First-principles data

The (010) surface of orthorhombic Zr2VCN2 (Imm2) (9.0 Å film) was studied in r2SCAN, where its vacuum work function equals 2.83 eV. A neutral S vacancy (site 2 of 4) in InGa3S4 (R3m) (32-atom cell, from the pure elements) was studied in HSE06+D3(BJ) (remark: doubtful: it includes the strain energy of another functional's geometry), where its E_form equals 2.45 eV. Within r2SCAN+D3(BJ), tetragonal AlGaTeSe4 (I-4) is found to have a cell volume per atom of 25.6 Å3/atom. Within N12, tetragonal LaInOSe2 (P4/nmm) is found to have a calculated min. direct gap of 1.008 eV. Within PBEsol, the (100) surface of monoclinic CsCdInP2 (C2/m) (6.8 Å film) is found to have a surface formation energy of 0.27 J m⁻². Vanadium incorporated on the Hf sublattice (site 2 of 2) in rhombohedral Hf5NbN6 (R32) (1 in 20) was studied in r2SCAN, where its density of states N(E) averaged over approximately EF ± 0.4 eV equals 0.295 states/eV per atom. Within PET-MAD-S 1.6 (machine-learned potential), the (110) surface of tetragonal Hf2TaRu (P4/mmm) (9.1 Å film) is found to have a surface formation energy of 2.29 J m⁻². Within HSE06, CdHg4Se2Te3 (F222) is found to have a calculated HOMO-LUMO gap of 0.092 eV. The (100) surface of tetragonal LaFeCN (P4/nmm) (5.4 Å film) was studied in r2SCAN, where its mean nearest-neighbour distance equals 1.795 Å, its slab thickness between the outermost nuclei equals 3.738 Å and its shortest interatomic distance equals 1.323 Å. Within rev-vdW-DF2, Mg substituting for Ga (site 1 of 2) in GaSe (P-6m2) (1 in 16) is found to have a substitution energy E_sub of -0.01 eV. Li incorporated on the Cu sublattice in 2H-YCuO2 (P63/mmc) (1 in 8) was studied in r2SCAN+D3(BJ) (remark: doubtful: it includes the strain energy of another functional's geometry), where its substitution energy E_sub equals -2.09 eV. cubic TaTcIrAl (F-43m) was studied in optB88-vdW, where its density of states N(E) averaged over approximately EF ± 0.4 eV equals 0.083 states/eV per atom.